compound	system	method	remark	log10(k_f/s⁻¹) at 300 °C starting from the adsorbed pre-reaction complex	log10(k_f/s⁻¹) at 400 °C starting from the adsorbed pre-reaction complex
OH-terminated α-cristobalite SiO2(101) with 4.9 OH nm⁻² as single silanols	reaction O-SiMe2Cl* + NH3 → O-SiMe2(NH2)* + HCl (co-reactant's ligand exchange; following O-H* + SiMe2Cl2 → O-SiMe2Cl* + HCl; the grafted Si is bonded to one O of the surface), 1.63 nm² supercell	transition-state theory on r2SCAN+rVV10	this method missed its lab check on barriers; a higher saddle may lie on the way; the products lie above the transition state	4.3	5.3